[HSE06] TiSn₂S₃Se₃ (space group P3m1): calculated band gap Eg = 0.91 eV
[PBE] Hf₂CoIr₃Si₄ (space group C222): atomic volume = 15.1 Å^3/atom
[r2SCAN] AlW (space group Cmmm), lattice parameters set to TiW values (remark: without LO-TO splitting): top zone-centre optical mode = 328 cm⁻¹
[r²SCAN+rVV10] VPtSe₂Te₂ (space group P2/m), lattice parameters set to WPtSe₂Te₂ values: DOS within ~0.2 eV of EF = 0.437 states/eV per atom, DOS spin polarization near EF = 32.59 %, maximum spin magnetic moment on a single atom = 1.772 μ_B
[r2SCAN] manganese selenide (space group P6₃/mmc), uniaxial [0001] strain of +1%, laterally clamped (remark: without LO-TO splitting): top zone-centre optical mode = 215 cm⁻¹
[r2SCAN] LaYLu₂O₆ (space group Pm): shortest Lu–neighbor distance in the first coordination shell = 2.117 Å
[HSE06] chromium(III) oxychloride, two-dimensional crystal, both in-plane lattice constants changed by +0.8%: net magnetization = 1.00 Bohr magnetons per atom
[SevenNet-l3i5 (machine-learned potential)] HfGeSi₂O₈ (space group P2): G_Hill = 81.01 GPa, E_Hill = 212.0 GPa, Hill-averaged Poisson ratio = 0.308, longitudinal acoustic velocity (polycrystalline average) = 7.159 km/s, transverse wave speed cT in a polycrystalline solid = 3.769 km/s, Debye temperature derived from elastic moduli = 571.9 K
[PET-MAD-S 1.6+D3(BJ) (machine-learned potential)] ordered AlTe₀.₂₅Se₀.₅S₀.₂₅ (space group P3m1): incompressibility = 32 GPa
[LDA] ordered In₀.₂₅Ga₀.₃₇₅Al₀.₃₇₅N (space group Pm), Pm atomic arrangement with 67% mixed pairs (remark: doubtful: it includes the strain energy of another functional's geometry): enthalpy of formation = -0.88 eV/atom
[PBEsol] LaRu₂Ge₂ (space group I4/mmm), lattice parameters set to HoRu₂Ge₂ values: DOS within ~0.2 eV of EF = 0.460 states/eV per atom
[LDA] Ta₂NbN₃ (space group P-6), -1% equibiaxial strain in (10-10) (remark: doubtful): DOS within ~0.2 eV of EF = 0.107 states/eV per atom